LDA run on ordered Mg₀.₅Zn₀.₅Zr₂ (110) surface (space group P4/mmm, tetragonal), 8.9 Å film finished: WF = 3.28 eV
HSE run on Ba₄LaO₅ (100) surface (space group I4, tetragonal), 12.8 Å film finished: WF = 2.40 eV
r²SCAN run on Sr₂Ca₂Zn₃ (101̄1) surface (space group R3̄m, rhombohedral), 8.9 Å film finished: WF = 2.82 eV
HSE run on Nb₈V₂Mo, film with its surfaces parallel to the (100) planes, about 8 Å thick (on the ordered crystal's own axes), with Ti for the outermost V finished: WF = 3.58 eV
vdW-DF2 run on MnPdS₂ (112̄0) surface (space group R3̄m, rhombohedral), 7.8 Å film finished: WF = 5.01 eV
r2SCAN+rVV10 run on WReS₂Se₂ (space group Cm, monoclinic), nanosheet, 2 layers (remark: doubtful) finished: WF = 4.24 eV
r²SCAN run on Mg₆AuZn (100) surface (space group I4/mmm, tetragonal), 6.8 Å film finished: WF = 3.87 eV
r²SCAN run on Zr₄CN₃ (112̄0) surface (space group P3̄m1, trigonal), 8.0 Å film finished: WF = 3.61 eV
HSE run on TaRh (001) surface (space group P2/m, monoclinic), 18.1 Å film finished: WF = 4.52 eV
r2SCAN+SOC run on MoPt₂ (110) surface (space group Immm, orthorhombic), 9.0 Å film finished: WF = 5.29 eV
LDA run on ordered PtGe₀.₅Sn₀.₅ (100) surface (space group Pmmn, orthorhombic), 4.0 Å film finished: WF = 4.88 eV
SCAN+rVV10 run on Mg₆IrPd₂ (0001) surface (space group P3̄m1, trigonal), 8.5 Å film finished: WF = 3.16 eV
HSE run on Ti₂Al (101̄0) surface (space group P6₃/mmc, hexagonal), 3.9 Å film finished: WF = 4.01 eV
r²SCAN run on Ca₂PdIn (110) surface (space group P4/mmm, tetragonal), 7.4 Å film finished: WF = 3.18 eV
r²SCAN run on TaNbCrRu (110) surface (space group P4mm, tetragonal), 8.7 Å film (remark: doubtful: the cells may be in different spin or electronic states, so their differences needn't come from the stated change) finished: WF = 4.59 eV
r²SCAN run on Au₂AgZn (101̄0) surface (space group R3̄m, rhombohedral), 8.4 Å film (remark: doubtful: the cells may differ in a second way, such as a distortion that only some of them made, so their differences needn't come from the stated change) finished: WF = 4.57 eV
LDA run on vanadium metal (001) surface (space group Pm3̄n, cubic), 4.1 Å film finished: WF = 4.56 eV; vs experiment: V (Im-3m): work function 4.3 eV (bulk)
GGA-PBEsol run on Hf₂NbGe (110) surface (space group P4/mmm, tetragonal), 4.9 Å film finished: WF = 4.32 eV
GGA-PBEsol run on Zr₄VCN₄ (110) surface (space group I4mm, tetragonal), 6.8 Å film finished: WF = 2.70 eV
LDA run on PtPdTe₂Se₂ (010) surface (space group P2₁/c, monoclinic), 9.8 Å film finished: WF = 5.12 eV
GGA-PBEsol run on Ir2AuSi2 (space group I4/mmm), (101) surface, 10.4 Å film finished: WF = 4.67 eV
r²SCAN run on IrB (space group Pnma), (010) surface, 7.6 Å film finished: WF = 5.00 eV
LDA run on Nb₅Ru₆Pd (001) surface (space group Immm, orthorhombic), 19.1 Å film finished: WF = 4.52 eV
MS-B86bl run on Mg₂RuSn (0001) surface (space group P6₃/mmc, hexagonal), 8.6 Å film finished: WF = 3.13 eV